First-principles data

Q: What does PBE+D3(BJ) give for TiPS₃ (R3̄) (+2% (0001) biaxial strain)?
A: The (0001) out-of-plane strain is -1.765 %.

Q: What does rev-vdW-DF2 give for ordered W₀.₅Mo₀.₅Te₂ (P3̄m1) (+1% (0001) biaxial strain)?
A: The (0001) out-of-plane strain is -0.527 %.

Task: estimate the DFT (LDA) result for Al₅InSb₆ (P31m) (+1% (0001) biaxial strain).
Answer: (0001) out-of-plane strain -0.491 %

Q: What does DFT-PBEsol give for Sc4InN5 (R-3m) (+1.5% biaxial strain in the (0001) plane)?
A: The (0001) out-of-plane strain is -0.746 %.

Task: estimate the DFT-PBEsol result for ordered Ga₀.₅In₀.₅N (R3̄m) (-1.2% (0001) biaxial strain).
Answer: (0001) out-of-plane strain 0.563 %

Task: estimate the DFT-PBEsol result for ZrTaNb₄N₆ (P3m1) (-0.75% (0001) biaxial strain).
Answer: (0001) out-of-plane strain 0.389 %

Q: What does DFT (LDA) give for hcp La (+2% (0001) biaxial strain)?
A: The (0001) out-of-plane strain is -1.882 %.

Task: estimate the DFT-PBE result for FeCo₃S₈ (R3̄) (-1% (0001) biaxial strain).
Answer: (0001) out-of-plane strain 0.673 %

Q: What does DFT-PBEsol give for FePd (R3̄m) (-3% (0001) biaxial strain)?
A: The (0001) out-of-plane strain is 2.020 %.

Q: What does DFT-PBE give for Rh₂O₃ (R3̄c) (-0.8% (0001) biaxial strain)?
A: The (0001) out-of-plane strain is 0.986 %.

Q: What does DFT-PBE give for CrTiNbN₃ (P3m1) (-2% (0001) biaxial strain)?
A: The (0001) out-of-plane strain is 1.881 %.

Q: What does DFT-PBE give for MgCu₂VO₄ (P6̄m2) (-0.5% (0001) biaxial strain) (remark: doubtful)?
A: The (0001) out-of-plane strain is 0.638 %.

Task: estimate the DFT-PBEsol result for 4H-BaRuO3 (P63/mmc) (-1.5% biaxial strain in the (0001) plane).
Answer: (0001) out-of-plane strain 0.947 %

Task: estimate the DFT-PBEsol result for Li₂NbBiO₆ (R3) (+3% (0001) biaxial strain).
Answer: (0001) out-of-plane strain -0.926 %

Q: What does DFT-r2SCAN give for HfZrTiN₃ (P3m1) (-1.2% (0001) biaxial strain)?
A: The (0001) out-of-plane strain is 1.010 %.

Task: estimate the DFT-PBEsol result for WMoN2 (P-3m1) (+2% biaxial strain in the (0001) plane).
Answer: (0001) out-of-plane strain -1.221 %

Q: What does DFT-PBE give for Cd₃Be₃SSe₅ (P3m1) (-3% (0001) biaxial strain)?
A: The (0001) out-of-plane strain is 1.571 %.

Q: What does DFT-r2SCAN give for BaHfSi₃O₉ (P6̄c2) (-0.8% (0001) biaxial strain)?
A: The (0001) out-of-plane strain is 0.666 %.

Q: What does DFT-PBE give for rhombohedral BiFeO₃ (R3c) (-1.5% (0001) biaxial strain)?
A: The (0001) out-of-plane strain is 1.175 %.

Q: What does r²SCAN+D3(BJ) give for nevskite (BiSe) (+0.5% (0001) biaxial strain)?
A: The (0001) out-of-plane strain is -0.654 %.

Q: What does DFT-PBE give for Pt₆GeSi₂ (P6̄2m) (-2% (0001) biaxial strain)?
A: The (0001) out-of-plane strain is 3.448 %.

Task: estimate the DFT-PBE result for RbC₈ (P6/mmm) (+3% (0001) biaxial strain) (remark: doubtful).
Answer: (0001) out-of-plane strain -2.854 %

Task: estimate the DFT-PBE result for MgZn₂O₃ (P3m1) (+1.5% (0001) biaxial strain).
Answer: (0001) out-of-plane strain -1.069 %

Q: What does DFT-PBEsol give for Hf₂Ta₃V₂C₇ (R3m) (+2.4% (0001) biaxial strain)?
A: The (0001) out-of-plane strain is -1.618 %.